Relaxed structures from a DFT study of Zn at the Σ13 (431)[-111] symmetric tilt grain boundary in fcc Cu

They can include metastable forms and reference structures, such as a clean host or a free molecule. Learned potentials proposed many of the starting structures, and made any amorphous part.

A periodic cell (203 Cu and 1 Zn atoms), relaxed in r2SCAN with the first 30 atoms held:
204
Lattice="8.2576 5.2632 0 -2.0644 10.5264 0 0 0 24.3957" pbc="T T T"
Cu -0.011 1.46 0
Cu 4.099 2.841 0
Cu 1.796 4.2 0
Cu 4.048 5.269 0
Cu 2.053 6.723 0
Cu -0.03 8.105 0
Cu 6.164 8.105 0
Cu 3.86 9.463 0
Cu -0.081 10.531 0
Cu 6.112 10.532 0
Cu 4.118 11.986 0
Cu 5.925 14.727 0
Cu 0.014 5.767 1.167
Cu 6.208 5.767 1.167
Cu 2.079 11.029 1.167
Cu 2.089 2.034 1.319
Cu 4.154 7.297 1.319
Cu 6.218 12.56 1.319
Cu -0.046 3.351 1.593
Cu 2.018 8.614 1.593
Cu 4.084 13.877 1.593
Cu -0.046 3.351 22.803
Cu 2.018 8.614 22.803
Cu 4.084 13.877 22.803
Cu 2.089 2.034 23.076
Cu 4.154 7.297 23.076
Cu 6.218 12.56 23.076
Cu 0.014 5.767 23.229
Cu 6.208 5.767 23.229
Cu 2.079 11.029 23.229
Cu 4.13 4.701 2.212
Cu 0 9.965 2.212
Cu 6.194 9.966 2.213
Cu 0.05 0.902 2.392
Cu 2.115 6.163 2.392
Cu 4.179 11.426 2.391
Cu 0.012 7.6 2.752
Cu 6.205 7.6 2.753
Cu 2.076 12.863 2.751
Cu 2.03 3.756 3.073
Cu 4.095 9.019 3.072
Cu 6.16 14.284 3.071
Cu 0.016 5.149 3.515
Cu 6.209 5.149 3.514
Cu 2.08 10.41 3.512
Cu 2.083 1.336 3.802
Cu 4.147 6.598 3.803
Cu 6.212 11.863 3.803
Cu 0 2.73 4.137
Cu 2.065 7.991 4.134
Cu 4.129 13.256 4.13
Cu 4.116 4.132 4.565
Cu -0.013 9.397 4.563
Cu 6.181 9.397 4.566
Cu 0.011 0.305 4.862
Cu 2.077 5.566 4.864
Cu 4.141 10.83 4.862
Cu 0.011 6.984 5.21
Cu 6.204 6.983 5.212
Cu 2.075 12.245 5.209
Cu 2.054 3.132 5.571
Cu 4.12 8.393 5.566
Cu 6.184 13.661 5.567
Cu -0.002 4.54 5.936
Cu 6.19 4.539 5.934
Cu 2.061 9.801 5.93
Cu 4.132 5.974 6.261
Cu -0.003 11.24 6.258
Cu 6.197 11.242 6.26
Cu 0.008 2.12 6.627
Cu 2.075 7.383 6.624
Cu 4.138 12.651 6.614
Cu 4.115 3.533 6.986
Cu -0.011 8.798 6.981
Cu 6.182 8.795 6.984
Cu 2.053 4.951 7.334
Cu 4.116 10.207 7.326
Cu 6.176 15.477 7.331
Cu 0.016 6.387 7.631
Cu 6.205 6.384 7.632
Cu 2.065 11.643 7.623
Cu 2.06 2.523 8.062
Cu 4.128 7.781 8.054
Cu 6.2 13.056 8.058
Cu -0.018 3.918 8.391
Cu 2.039 9.176 8.385
Cu 4.106 14.453 8.393
Cu 4.109 5.369 8.686
Cu -0.032 10.631 8.68
Cu 6.186 10.628 8.68
Cu 0.026 1.501 9.13
Cu 2.099 6.765 9.13
Zn 4.167 12.02 9.159
Cu -0.014 8.185 9.447
Cu 6.177 8.183 9.445
Cu 4.104 2.922 9.455
Cu 2.009 4.357 9.803
Cu 4.066 9.591 9.797
Cu 6.135 14.883 9.808
Cu -0.003 5.82 9.983
Cu 6.184 5.819 9.987
Cu 2.033 11.065 9.976
Cu 2.1 1.912 10.61
Cu 4.169 7.171 10.616
Cu 6.253 12.445 10.646
Cu -0.034 3.24 10.876
Cu 2.028 8.493 10.882
Cu 4.096 13.772 10.904
Cu 4.101 4.76 11.037
Cu -0.032 10.021 11.036
Cu 6.16 10.027 11.031
Cu 0.256 1.077 12.192
Cu 2.059 3.811 12.2
Cu 0.06 5.27 12.2
Cu 6.253 5.283 12.207
Cu 2.318 6.33 12.198
Cu 0.024 7.697 12.214
Cu 6.214 7.703 12.195
Cu 4.125 9.076 12.199
Cu 2.129 10.528 12.197
Cu 2.08 12.956 12.214
Cu 6.191 14.353 12.211
Cu 4.382 11.598 12.256
Cu 4.099 4.766 13.371
Cu -0.024 10.033 13.371
Cu 6.169 10.031 13.368
Cu -0.035 3.238 13.52
Cu 2.034 8.501 13.523
Cu 4.096 13.778 13.53
Cu 2.099 1.919 13.794
Cu 4.169 7.18 13.787
Cu 6.237 12.45 13.793
Cu -0.007 5.829 14.415
Cu 6.184 5.826 14.423
Cu 2.058 11.093 14.411
Cu 2.004 4.365 14.594
Cu 4.072 9.63 14.591
Cu 6.138 14.895 14.603
Cu 4.109 2.931 14.957
Cu -0.016 8.195 14.956
Cu 6.174 8.193 14.953
Cu 0.028 1.511 15.273
Cu 2.094 6.772 15.27
Cu 4.159 12.037 15.267
Cu 4.104 5.38 15.717
Cu -0.021 10.646 15.717
Cu 6.17 10.644 15.715
Cu -0.027 3.93 16.005
Cu 2.041 9.194 16.004
Cu 4.104 14.455 16.011
Cu 2.057 2.537 16.339
Cu 4.123 7.799 16.335
Cu 6.188 13.062 16.338
Cu 0.008 6.393 16.765
Cu 6.201 6.394 16.769
Cu 2.073 11.656 16.764
Cu 2.046 4.96 17.065
Cu 4.112 10.222 17.064
Cu 6.176 15.487 17.068
Cu 4.112 3.543 17.416
Cu -0.016 8.807 17.414
Cu 6.176 8.807 17.413
Cu 0.006 2.131 17.771
Cu 2.071 7.394 17.768
Cu 4.135 12.655 17.77
Cu 4.128 5.986 18.136
Cu 6.193 11.249 18.135
Cu 0 11.25 18.136
Cu -0.007 4.547 18.463
Cu 6.187 4.547 18.464
Cu 2.059 9.81 18.462
Cu 2.051 3.14 18.83
Cu 4.116 8.403 18.828
Cu 6.18 13.666 18.828
Cu 0.01 6.99 19.184
Cu 6.203 6.99 19.185
Cu 2.074 12.253 19.185
Cu 0.011 0.311 19.534
Cu 2.075 5.574 19.533
Cu 4.139 10.836 19.533
Cu 4.114 4.14 19.834
Cu -0.014 9.403 19.832
Cu 6.179 9.403 19.832
Cu -0.001 2.734 20.261
Cu 2.064 7.997 20.26
Cu 4.128 13.26 20.261
Cu 2.083 1.34 20.593
Cu 4.147 6.603 20.593
Cu 6.211 11.867 20.592
Cu 0.016 5.153 20.882
Cu 6.209 5.153 20.882
Cu 2.081 10.416 20.882
Cu 2.029 3.761 21.327
Cu 4.093 9.023 21.326
Cu 6.158 14.286 21.326
Cu 0.011 7.602 21.643
Cu 6.204 7.602 21.643
Cu 2.076 12.865 21.644
Cu 0.05 0.902 22.005
Cu 2.115 6.166 22.005
Cu 4.179 11.429 22.005
Cu 4.13 4.704 22.184
Cu 0.001 9.967 22.183
Cu 6.194 9.967 22.183

A periodic cell (203 Cu and 1 Zn atoms), relaxed in r2SCAN with the first 30 atoms held:
204
Lattice="8.2576 5.2632 0 -2.0644 10.5264 0 0 0 24.3957" pbc="T T T"
Cu -0.011 1.46 0
Cu 4.099 2.841 0
Cu 1.796 4.2 0
Cu 4.048 5.269 0
Cu 2.053 6.723 0
Cu -0.03 8.105 0
Cu 6.164 8.105 0
Cu 3.86 9.463 0
Cu -0.081 10.531 0
Cu 6.112 10.532 0
Cu 4.118 11.986 0
Cu 5.925 14.727 0
Cu 0.014 5.767 1.167
Cu 6.208 5.767 1.167
Cu 2.079 11.029 1.167
Cu 2.089 2.034 1.319
Cu 4.154 7.297 1.319
Cu 6.218 12.56 1.319
Cu -0.046 3.351 1.593
Cu 2.018 8.614 1.593
Cu 4.084 13.877 1.593
Cu -0.046 3.351 22.803
Cu 2.018 8.614 22.803
Cu 4.084 13.877 22.803
Cu 2.089 2.034 23.076
Cu 4.154 7.297 23.076
Cu 6.218 12.56 23.076
Cu 0.014 5.767 23.229
Cu 6.208 5.767 23.229
Cu 2.079 11.029 23.229
Cu 4.131 4.705 2.213
Cu 0.002 9.969 2.213
Cu 6.196 9.97 2.213
Cu 0.051 0.903 2.391
Cu 2.115 6.167 2.391
Cu 4.179 11.431 2.392
Cu 0.012 7.603 2.751
Cu 6.206 7.604 2.75
Cu 2.077 12.867 2.752
Cu 2.032 3.76 3.069
Cu 4.096 9.025 3.068
Cu 6.16 14.286 3.07
Cu 0.018 5.153 3.513
Cu 6.211 5.153 3.514
Cu 2.083 10.417 3.514
Cu 2.084 1.341 3.802
Cu 4.149 6.605 3.8
Cu 6.213 11.868 3.803
Cu 0.001 2.734 4.133
Cu 2.066 7.998 4.134
Cu 4.131 13.261 4.137
Cu 4.118 4.14 4.564
Cu -0.011 9.402 4.564
Cu 6.182 9.403 4.563
Cu 0.014 0.309 4.861
Cu 2.079 5.574 4.859
Cu 4.143 10.838 4.863
Cu 0.013 6.99 5.209
Cu 6.205 6.99 5.208
Cu 2.078 12.254 5.211
Cu 2.057 3.14 5.565
Cu 4.121 8.405 5.565
Cu 6.186 13.666 5.568
Cu 0 4.548 5.931
Cu 6.193 4.548 5.934
Cu 2.064 9.811 5.933
Cu 4.134 5.987 6.256
Cu 0.005 11.248 6.258
Cu 6.199 11.249 6.261
Cu 0.01 2.129 6.62
Cu 2.075 7.394 6.622
Cu 4.14 12.657 6.628
Cu 4.122 3.543 6.984
Cu -0.009 8.804 6.982
Cu 6.184 8.806 6.98
Cu 2.057 4.962 7.324
Cu 4.12 10.225 7.33
Cu 6.184 15.485 7.329
Cu 0.016 6.392 7.63
Cu 6.208 6.393 7.63
Cu 2.08 11.655 7.633
Cu 2.067 2.534 8.047
Cu 4.128 7.8 8.05
Cu 6.196 13.062 8.059
Cu -0.016 3.928 8.384
Cu 2.048 9.193 8.388
Cu 4.115 14.458 8.393
Cu 4.12 5.383 8.677
Cu -0.012 10.64 8.678
Cu 6.181 10.643 8.681
Cu 0.035 1.51 9.114
Cu 2.101 6.774 9.12
Cu 4.167 12.035 9.126
Cu 4.123 2.93 9.439
Cu -0.01 8.192 9.442
Cu 6.178 8.194 9.433
Cu 2.022 4.367 9.784
Cu 4.078 9.627 9.798
Cu 6.149 14.893 9.803
Cu 0.005 5.824 9.985
Cu 6.202 5.832 9.991
Cu 2.069 11.09 9.99
Cu 2.106 1.913 10.574
Cu 4.174 7.184 10.588
Cu 6.244 12.441 10.601
Cu -0.043 3.242 10.863
Cu 2.036 8.508 10.866
Cu 4.109 13.766 10.872
Cu 4.126 4.772 11.027
Cu -0.016 10.033 11.03
Cu 6.164 10.024 11.029
Cu 0.263 1.066 12.161
Zn 2.059 3.807 12.197
Cu 0.034 5.278 12.207
Cu 6.274 5.257 12.207
Cu 2.322 6.345 12.156
Cu 0.028 7.699 12.182
Cu 6.209 7.684 12.185
Cu 4.123 9.064 12.196
Cu 2.133 10.521 12.208
Cu 4.389 11.587 12.16
Cu 2.101 12.941 12.184
Cu 6.202 14.332 12.197
Cu 4.116 4.758 13.371
Cu -0.027 10.019 13.367
Cu 6.152 10.012 13.367
Cu -0.052 3.224 13.524
Cu 2.027 8.485 13.518
Cu 4.101 13.745 13.513
Cu 2.094 1.899 13.805
Cu 4.162 7.17 13.788
Cu 6.234 12.428 13.775
Cu -0.013 5.81 14.425
Cu 6.183 5.821 14.419
Cu 2.05 11.078 14.42
Cu 2.007 4.351 14.611
Cu 4.061 9.613 14.594
Cu 6.133 14.88 14.59
Cu 4.112 2.917 14.954
Cu -0.021 8.18 14.95
Cu 6.166 8.183 14.96
Cu 0.023 1.498 15.279
Cu 2.09 6.761 15.273
Cu 4.156 12.023 15.267
Cu 4.104 5.372 15.719
Cu -0.029 10.629 15.717
Cu 6.165 10.631 15.714
Cu -0.029 3.915 16.011
Cu 2.034 9.179 16.006
Cu 4.102 14.445 16.002
Cu 2.056 2.522 16.344
Cu 4.118 7.789 16.34
Cu 6.185 13.05 16.331
Cu 0.005 6.383 16.768
Cu 6.198 6.384 16.769
Cu 2.069 11.645 16.767
Cu 2.045 4.95 17.071
Cu 4.107 10.213 17.064
Cu 6.172 15.474 17.066
Cu 4.111 3.534 17.413
Cu -0.02 8.795 17.414
Cu 6.173 8.797 17.416
Cu 0.003 2.12 17.775
Cu 2.067 7.385 17.772
Cu 4.133 12.648 17.766
Cu 4.126 5.979 18.138
Cu -0.004 11.239 18.137
Cu 6.19 11.241 18.134
Cu -0.009 4.538 18.465
Cu 6.184 4.538 18.462
Cu 2.055 9.801 18.463
Cu 2.05 3.132 18.831
Cu 4.114 8.396 18.83
Cu 6.178 13.657 18.827
Cu 0.007 6.982 19.186
Cu 6.2 6.983 19.187
Cu 2.072 12.246 19.184
Cu 0.008 0.302 19.534
Cu 2.073 5.568 19.535
Cu 4.137 10.831 19.531
Cu 4.113 4.134 19.833
Cu -0.017 9.396 19.833
Cu 6.177 9.397 19.834
Cu -0.002 2.727 20.263
Cu 2.062 7.991 20.262
Cu 4.127 13.254 20.26
Cu 2.081 1.334 20.594
Cu 4.145 6.599 20.595
Cu 6.209 11.861 20.593
Cu 0.014 5.147 20.884
Cu 6.207 5.147 20.883
Cu 2.079 10.411 20.882
Cu 2.028 3.756 21.326
Cu 4.092 9.021 21.325
Cu 6.157 14.282 21.325
Cu 0.01 7.599 21.643
Cu 6.204 7.599 21.644
Cu 2.075 12.862 21.643
Cu 0.05 0.898 22.006
Cu 2.114 6.163 22.006
Cu 4.178 11.426 22.005
Cu 4.128 4.7 22.184
Cu 0 9.963 22.184
Cu 6.193 9.963 22.185

A periodic cell (203 Cu and 1 Zn atoms), relaxed in r2SCAN with the first 30 atoms held:
204
Lattice="8.2576 5.2632 0 -2.0644 10.5264 0 0 0 24.3957" pbc="T T T"
Cu -0.011 1.46 0
Cu 4.099 2.841 0
Cu 1.796 4.2 0
Cu 4.048 5.269 0
Cu 2.053 6.723 0
Cu -0.03 8.105 0
Cu 6.164 8.105 0
Cu 3.86 9.463 0
Cu -0.081 10.531 0
Cu 6.112 10.532 0
Cu 4.118 11.986 0
Cu 5.925 14.727 0
Cu 0.014 5.767 1.167
Cu 6.208 5.767 1.167
Cu 2.079 11.029 1.167
Cu 2.089 2.034 1.319
Cu 4.154 7.297 1.319
Cu 6.218 12.56 1.319
Cu -0.046 3.351 1.593
Cu 2.018 8.614 1.593
Cu 4.084 13.877 1.593
Cu -0.046 3.351 22.803
Cu 2.018 8.614 22.803
Cu 4.084 13.877 22.803
Cu 2.089 2.034 23.076
Cu 4.154 7.297 23.076
Cu 6.218 12.56 23.076
Cu 0.014 5.767 23.229
Cu 6.208 5.767 23.229
Cu 2.079 11.029 23.229
Cu 4.131 4.706 2.213
Cu 0.002 9.968 2.212
Cu 6.195 9.968 2.213
Cu 0.051 0.903 2.391
Cu 2.115 6.167 2.392
Cu 4.179 11.43 2.393
Cu 2.078 12.867 2.75
Cu 0.013 7.602 2.752
Cu 6.206 7.603 2.752
Cu 2.032 3.76 3.07
Cu 4.096 9.023 3.073
Cu 6.16 14.286 3.068
Cu 0.018 5.15 3.514
Cu 6.211 5.153 3.513
Cu 2.083 10.416 3.515
Cu 2.085 1.341 3.799
Cu 4.149 6.604 3.804
Cu 6.213 11.866 3.803
Cu 0.002 2.732 4.136
Cu 2.066 7.997 4.137
Cu 4.131 13.261 4.134
Cu 4.117 4.139 4.563
Cu -0.01 9.4 4.562
Cu 6.183 9.401 4.566
Cu 0.013 0.308 4.86
Cu 2.079 5.572 4.862
Cu 4.144 10.836 4.865
Cu 0.013 6.985 5.209
Cu 6.206 6.989 5.212
Cu 2.079 12.255 5.209
Cu 2.058 3.14 5.566
Cu 4.122 8.402 5.571
Cu 6.186 13.665 5.565
Cu 0 4.545 5.935
Cu 6.189 4.546 5.931
Cu 2.066 9.81 5.936
Cu 4.132 5.984 6.261
Cu 6.2 11.247 6.262
Cu 0.005 11.25 6.251
Cu 0.009 2.129 6.626
Cu 2.076 7.39 6.626
Cu 4.145 12.658 6.623
Cu 4.12 3.543 6.983
Cu -0.008 8.793 6.976
Cu 6.184 8.804 6.987
Cu 2.053 4.962 7.331
Cu 4.123 10.223 7.334
Cu 6.171 15.482 7.326
Cu 0.015 6.389 7.635
Cu 6.203 6.391 7.634
Cu 2.091 11.662 7.631
Cu 2.063 2.549 8.056
Cu 4.132 7.794 8.059
Cu 6.194 13.061 8.059
Cu -0.019 3.93 8.394
Cu 2.058 9.184 8.394
Cu 4.107 14.454 8.393
Cu 4.109 5.377 8.684
Zn -0.017 10.643 8.687
Cu 6.181 10.643 8.686
Cu 0.02 1.516 9.129
Cu 2.097 6.769 9.128
Cu 4.169 12.036 9.125
Cu 4.115 2.929 9.446
Cu 6.178 8.193 9.448
Cu -0.012 8.178 9.451
Cu 2.014 4.364 9.807
Cu 4.085 9.627 9.804
Cu 6.129 14.888 9.815
Cu 0 5.819 9.994
Cu 6.185 5.825 9.989
Cu 2.082 11.093 10
Cu 2.112 1.92 10.621
Cu 4.17 7.18 10.6
Cu 6.237 12.443 10.604
Cu -0.028 3.24 10.879
Cu 2.039 8.502 10.879
Cu 4.096 13.76 10.88
Cu 4.109 4.764 11.035
Cu -0.018 10.017 11.047
Cu 6.176 10.029 11.036
Cu 0.258 1.062 12.175
Cu 2.067 3.812 12.204
Cu 0.071 5.26 12.211
Cu 6.266 5.258 12.206
Cu 2.324 6.329 12.171
Cu 0.021 7.685 12.196
Cu 6.214 7.686 12.188
Cu 4.132 9.07 12.199
Cu 2.135 10.524 12.215
Cu 4.39 11.59 12.175
Cu 2.086 12.951 12.197
Cu 6.195 14.328 12.205
Cu 4.103 4.757 13.369
Cu -0.028 10.022 13.377
Cu 6.166 10.019 13.369
Cu -0.037 3.222 13.517
Cu 2.028 8.487 13.518
Cu 4.093 13.75 13.519
Cu 2.098 1.91 13.787
Cu 4.162 7.172 13.784
Cu 6.226 12.432 13.791
Cu -0.016 5.819 14.422
Cu 6.178 5.819 14.418
Cu 2.048 11.084 14.425
Cu 2.001 4.357 14.594
Cu 4.064 9.62 14.591
Cu 6.128 14.882 14.595
Cu 4.106 2.923 14.954
Cu -0.023 8.184 14.954
Cu 6.17 8.184 14.952
Cu 0.023 1.5 15.271
Cu 2.088 6.764 15.271
Cu 4.151 12.027 15.273
Cu 4.099 5.373 15.715
Cu -0.03 10.636 15.72
Cu 6.163 10.634 15.716
Cu -0.031 3.92 16.005
Cu 2.034 9.184 16.006
Cu 4.098 14.447 16.006
Cu 2.054 2.528 16.336
Cu 4.118 7.792 16.335
Cu 6.183 13.054 16.337
Cu 0.003 6.386 16.768
Cu 6.196 6.386 16.766
Cu 2.067 11.65 16.77
Cu 2.042 4.952 17.065
Cu 4.106 10.215 17.065
Cu 6.17 15.478 17.066
Cu 4.108 3.537 17.414
Cu -0.021 8.8 17.414
Cu 6.172 8.799 17.413
Cu 0.002 2.123 17.77
Cu 2.067 7.387 17.769
Cu 4.131 12.65 17.77
Cu 4.124 5.981 18.135
Cu -0.005 11.244 18.138
Cu 6.189 11.243 18.136
Cu -0.01 4.541 18.462
Cu 6.183 4.541 18.463
Cu 2.054 9.804 18.463
Cu 2.048 3.135 18.828
Cu 4.113 8.398 18.828
Cu 6.177 13.66 18.829
Cu 0.007 6.985 19.185
Cu 6.2 6.985 19.184
Cu 2.071 12.249 19.186
Cu 0.008 0.306 19.533
Cu 2.072 5.569 19.533
Cu 4.137 10.832 19.533
Cu 4.111 4.136 19.833
Cu -0.017 9.398 19.833
Cu 6.176 9.399 19.833
Cu -0.003 2.729 20.261
Cu 2.061 7.992 20.26
Cu 4.126 13.256 20.261
Cu 2.08 1.337 20.594
Cu 4.145 6.599 20.593
Cu 6.209 11.863 20.593
Cu 0.014 5.149 20.882
Cu 6.207 5.149 20.883
Cu 2.078 10.412 20.882
Cu 2.028 3.758 21.325
Cu 4.092 9.021 21.325
Cu 6.157 14.284 21.325
Cu 0.01 7.6 21.643
Cu 6.203 7.6 21.643
Cu 2.074 12.863 21.643
Cu 0.05 0.9 22.005
Cu 2.114 6.164 22.005
Cu 4.178 11.427 22.005
Cu 4.128 4.701 22.184
Cu 0 9.964 22.184
Cu 6.193 9.965 22.184

A periodic cell (204 Cu and 1 Zn atoms), relaxed in r2SCAN with the first 30 atoms held:
205
Lattice="8.2576 5.2632 0 -2.0644 10.5264 0 0 0 24.3957" pbc="T T T"
Cu -0.011 1.46 0
Cu 4.099 2.841 0
Cu 1.796 4.2 0
Cu 4.048 5.269 0
Cu 2.053 6.723 0
Cu -0.03 8.105 0
Cu 6.164 8.105 0
Cu 3.86 9.463 0
Cu -0.081 10.531 0
Cu 6.112 10.532 0
Cu 4.118 11.986 0
Cu 5.925 14.727 0
Cu 0.014 5.767 1.167
Cu 6.208 5.767 1.167
Cu 2.079 11.029 1.167
Cu 2.089 2.034 1.319
Cu 4.154 7.297 1.319
Cu 6.218 12.56 1.319
Cu -0.046 3.351 1.593
Cu 2.018 8.614 1.593
Cu 4.084 13.877 1.593
Cu -0.046 3.351 22.803
Cu 2.018 8.614 22.803
Cu 4.084 13.877 22.803
Cu 2.089 2.034 23.076
Cu 4.154 7.297 23.076
Cu 6.218 12.56 23.076
Cu 0.014 5.767 23.229
Cu 6.208 5.767 23.229
Cu 2.079 11.029 23.229
Cu 4.133 4.701 2.205
Cu 0.002 9.967 2.202
Cu 6.201 9.967 2.21
Cu 0.053 0.907 2.382
Cu 2.117 6.16 2.382
Cu 4.184 11.419 2.373
Cu 0.014 7.602 2.741
Cu 6.209 7.605 2.746
Cu 2.077 12.864 2.731
Cu 6.164 14.294 3.048
Cu 2.034 3.76 3.059
Cu 4.101 9.017 3.057
Cu 0.022 5.153 3.509
Cu 6.216 5.159 3.501
Cu 2.084 10.406 3.494
Cu 2.087 1.342 3.784
Cu 4.154 6.594 3.789
Cu 6.218 11.868 3.791
Cu 0.007 2.739 4.126
Cu 2.07 7.984 4.115
Cu 4.136 13.265 4.086
Cu 4.125 4.128 4.546
Cu -0.006 9.4 4.54
Cu 6.192 9.405 4.56
Cu 0.021 0.319 4.838
Cu 2.086 5.563 4.849
Cu 4.149 10.828 4.823
Cu 0.019 6.986 5.198
Cu 6.215 6.995 5.199
Cu 2.077 12.245 5.168
Cu 4.129 8.384 5.538
Cu 6.198 13.678 5.528
Cu 2.066 3.138 5.555
Cu 0.011 4.551 5.928
Cu 6.204 4.556 5.898
Cu 2.067 9.792 5.891
Cu 4.146 5.962 6.24
Cu 0.006 11.247 6.228
Cu 6.205 11.255 6.248
Cu 4.146 12.671 6.515
Cu 0.022 2.14 6.61
Cu 2.086 7.368 6.598
Cu 0.005 8.803 6.948
Cu 4.132 3.528 6.963
Cu 6.197 8.81 6.977
Cu 2.07 4.951 7.326
Cu 4.126 10.199 7.257
Cu 6.199 15.501 7.292
Cu 0.031 6.39 7.627
Cu 6.227 6.395 7.612
Cu 2.067 11.636 7.563
Cu 2.078 2.528 8.043
Cu 4.15 7.751 8.007
Cu 6.224 13.087 7.998
Cu 6.198 3.962 8.325
Cu 2.061 9.155 8.327
Cu -0.006 3.937 8.386
Cu -0.012 10.631 8.648
Cu 4.135 5.361 8.672
Cu 6.183 10.658 8.671
Cu 4.147 12.085 8.863
Cu 0.05 1.517 9.102
Cu 2.135 6.763 9.128
Cu 4.138 2.908 9.418
Cu 0.029 8.195 9.408
Cu 6.206 8.182 9.427
Cu 4.106 9.525 9.679
Cu 2.031 4.347 9.794
Cu 6.174 14.91 9.761
Cu 2.046 11.02 9.904
Cu 0.031 5.83 9.989
Cu 6.213 5.828 9.973
Cu 6.289 12.49 10.52
Cu 2.124 1.895 10.585
Cu 4.202 7.185 10.627
Cu 4.155 13.857 10.774
Cu -0.01 3.232 10.868
Cu 2.056 8.514 10.866
Cu 4.112 4.773 11.021
Cu -0.035 10.008 11.021
Cu 6.208 10.027 11.017
Cu 4.145 11.453 11.088
Cu 0.271 1.067 12.175
Cu 2.084 3.792 12.197
Cu 0.092 5.251 12.206
Cu 6.248 5.29 12.204
Cu 2.333 6.337 12.17
Cu 0.035 7.685 12.182
Cu 6.227 7.718 12.184
Cu 4.132 9.138 12.196
Cu 2.051 10.563 12.2
Zn 2.173 12.983 12.187
Cu 6.19 14.339 12.197
Cu 4.141 11.44 13.317
Cu 4.105 4.762 13.377
Cu -0.038 9.994 13.374
Cu 6.205 10.014 13.382
Cu -0.015 3.214 13.519
Cu 2.05 8.498 13.518
Cu 4.152 13.845 13.618
Cu 4.198 7.173 13.748
Cu 2.119 1.883 13.797
Cu 6.292 12.482 13.862
Cu 0.022 5.82 14.419
Cu 6.202 5.816 14.432
Cu 2.04 11.01 14.495
Cu 2.022 4.336 14.599
Cu 6.168 14.9 14.633
Cu 4.098 9.508 14.713
Cu 4.132 2.897 14.976
Cu 0.027 8.186 14.988
Cu 6.2 8.17 14.968
Cu 0.045 1.506 15.29
Cu 2.132 6.755 15.263
Cu 4.141 12.078 15.535
Cu 4.126 5.351 15.724
Cu -0.019 10.623 15.745
Cu 6.173 10.649 15.725
Cu -0.014 3.926 16.009
Cu 6.192 3.952 16.072
Cu 2.055 9.146 16.069
Cu 2.073 2.519 16.348
Cu 4.145 7.741 16.387
Cu 6.221 13.079 16.393
Cu 0.025 6.383 16.773
Cu 6.222 6.386 16.786
Cu 2.061 11.628 16.832
Cu 2.063 4.943 17.067
Cu 4.119 10.189 17.137
Cu 6.193 15.493 17.103
Cu 4.126 3.52 17.433
Cu 0 8.798 17.449
Cu 6.19 8.803 17.42
Cu 0.019 2.133 17.783
Cu 2.083 7.362 17.797
Cu 4.142 12.664 17.881
Cu 6.201 11.248 18.147
Cu 4.142 5.955 18.155
Cu 0.001 11.241 18.167
Cu 0.005 4.544 18.468
Cu 6.2 4.55 18.499
Cu 2.063 9.786 18.506
Cu 2.062 3.132 18.84
Cu 4.126 8.377 18.859
Cu 6.195 13.672 18.867
Cu 0.017 6.981 19.198
Cu 6.212 6.989 19.196
Cu 2.075 12.239 19.226
Cu 2.084 5.558 19.546
Cu 0.018 0.314 19.557
Cu 4.147 10.823 19.572
Cu 4.123 4.124 19.849
Cu 6.189 9.4 19.837
Cu -0.009 9.397 19.857
Cu 0.006 2.733 20.27
Cu 2.068 7.979 20.281
Cu 4.135 13.259 20.309
Cu 2.085 1.337 20.612
Cu 4.153 6.588 20.606
Cu 6.216 11.864 20.605
Cu 0.021 5.149 20.887
Cu 6.214 5.154 20.896
Cu 2.082 10.402 20.903
Cu 2.032 3.757 21.335
Cu 4.099 9.014 21.338
Cu 6.163 14.291 21.347
Cu 6.207 7.601 21.648
Cu 0.013 7.599 21.653
Cu 2.076 12.861 21.663
Cu 0.052 0.903 22.015
Cu 2.118 6.157 22.015
Cu 4.183 11.416 22.023
Cu 4.131 4.697 22.191
Cu 0 9.963 22.195
Cu 6.199 9.962 22.187
